DFT results

Task: estimate the DFT (r2SCAN) result for rhenium at a substitutional site in palladium (Fm-3m) (12.5% Re doping) (remark: doubtful).
Answer: total spin magnetic moment of the cell 1.781 μ_B